Q: What does GGA-PBE give for a nanosheet of AsSbSTe$_2$ (-1% biaxial strain in its plane)?
A: The elastic strain energy is 1.646 meV atom⁻¹ and the average in-plane stress σ$_{2D}$ (+ tensile, − compressive) is -0.975 N/m.

Q: What does PET-OMat-S (machine-learned potential) give for Ga$_6$PAs$_2$Sb$_3$ [Pm, No. 6] (+0.5% uniaxial strain along [010])?
A: The elastic strain energy is 0.162 meV atom⁻¹ and the uniaxial stress (+ tensile, − compressive) is 0.402 GPa.

Q: What does GGA-PBEsol give for ordered Sn$_{0.25}$Ge$_{0.25}$Si$_{0.5}$O$_2$ [Imm2, No. 44] (-1.2% biaxial strain in the (100) plane)?
A: The elastic strain energy is 5.781 meV atom⁻¹ and the direction-averaged in-plane stress σ$_{ip}$ (positive for tension) is -8.086 GPa.

Task: estimate the SevenNet-l3i5 (machine-learned potential) result for In2NAs [R3m] (+1% biaxial strain in the (11-20) plane).
Answer: elastic strain energy 1.360 meV atom⁻¹ and direction-averaged in-plane stress σ$_{ip}$ (positive for tension) 1.000 GPa

Task: estimate the GFN1-xTB (tight binding) result for Si3Ge2C3 [Cmm2] (-1.5% biaxial strain in the (001) plane).
Answer: elastic strain energy 4.518 meV atom⁻¹ and direction-averaged in-plane stress σ$_{ip}$ (positive for tension) -3.403 GPa

Task: estimate the GGA-PBEsol result for thortveitite-type indium disilicate (-2.4% uniaxial strain along [100]).
Answer: elastic strain energy 4.264 meV atom⁻¹ and uniaxial stress (+ tensile, − compressive) -4.493 GPa

Task: estimate the GGA-PBEsol result for ordered TiSi$_{0.5}$Ge$_{0.5}$O$_4$ [Imm2, No. 44] (-1% biaxial strain in the (001) plane).
Answer: elastic strain energy 2.297 meV atom⁻¹ and direction-averaged in-plane stress σ$_{ip}$ (positive for tension) -3.946 GPa

Q: What does SevenNet-0 (machine-learned potential) give for RuAl$_2$ [I4/mmm, No. 139] (-1% uniaxial strain along [100])?
A: The elastic strain energy is 0.422 meV atom⁻¹ and the uniaxial stress (+ tensile, − compressive) is -0.964 GPa.

Task: estimate the PET-MAD-S 1.6 (machine-learned potential) result for copper gallium selenide [P4/mmm, No. 123] (+3% uniaxial strain along [001]).
Answer: elastic strain energy 4.187 meV atom⁻¹ and uniaxial stress (+ tensile, − compressive) 2.330 GPa

Task: estimate the Stillinger-Weber (force field) result for a nanosheet of W$_3$S$_4$Se$_2$ (+1.5% biaxial strain in its plane).
Answer: elastic strain energy 6.120 meV atom⁻¹ and average in-plane stress σ$_{2D}$ (+ tensile, − compressive) 2.155 N/m

Q: What does PET-OMat-S (machine-learned potential) give for Pb$_2$Hg$_3$S$_5$ [I$\bar{4}$m2, No. 119] (-2% biaxial strain in the (001) plane)?
A: The elastic strain energy is 2.181 meV atom⁻¹ and the direction-averaged in-plane stress σ$_{ip}$ (positive for tension) is -0.583 GPa.

Q: What does vdW-DF-C09 give for ordered In$_{0.5}$Ga$_{0.5}$Se$_{0.75}$Te$_{0.25}$ [Fmm2, No. 42] (+1.8% shear strain between [010] and [001])?
A: The elastic strain energy is 0.369 meV atom⁻¹ and the shear stress is 0.264 GPa.

Q: What does CHGNet 0.3.0 (machine-learned potential) give for FeSi-type ruthenium monosilicide (+1.5% biaxial strain in the (001) plane)?
A: The elastic strain energy is -8.130 meV atom⁻¹ and the direction-averaged in-plane stress σ$_{ip}$ (positive for tension) is 0.390 GPa.

Q: What does GGA-PBE give for ordered Al$_{0.5}$Ga$_{0.5}$As [P$\bar{4}$m2, No. 115] (+1.6% biaxial strain in the (001) plane, other dimensions held)?
A: The elastic strain energy is 5.337 meV atom⁻¹ and the direction-averaged in-plane stress σ$_{ip}$ (positive for tension) is 2.176 GPa.

Q: What does GFN1-xTB (tight binding) give for Ga$_2$AlAs$_3$ [P3m1, No. 156] (-2.4% biaxial strain in the (10-10) plane, other dimensions held)?
A: The elastic strain energy is 12.69 meV atom⁻¹ and the direction-averaged in-plane stress σ$_{ip}$ (positive for tension) is -3.878 GPa.

Task: estimate the PET-OMat-S+D3(BJ) (machine-learned potential) result for Rb$_2$Ni$_3$S$_4$ [Fmmm, No. 69] (-0.75% uniaxial strain along [010]).
Answer: elastic strain energy 0.188 meV atom⁻¹ and uniaxial stress (+ tensile, − compressive) -0.392 GPa